Pd2Al3 (P-3m1), Pd on Al's site, the 2d Al site by PBEsol + defect scattering theory (remark: not checked against measurements) -> residual resistivity in the dilute limit (averaged over directions) 10.7 μΩ cm per at.%
amorphous InGaZnO4 of low density (5.53 g/cm³), Zn atom (bonded to 4 O; 3.51 Å from the defect) at an O vacancy (charge +2; the missing O was bonded to 3 In and 1 Zn; nearest metals In at 2.2 Å, In at 2.4 Å, In at 2.8 Å, In at 3.3 Å and Zn at 3.5 Å) by r²SCAN (remark: not checked against measurements; a learned potential made the glass; includes a lasting rearrangement of the glass; without the cell's charged background, about 0.2 eV higher per unit of positive charge; with the core hole its sign may differ) -> initial-state Zn 1s binding-energy shift (relative to its element's mean in the defect-free film) 0.62 eV, initial-state Zn 1s binding-energy shift (relative to the same atom without the defect) 0.09 eV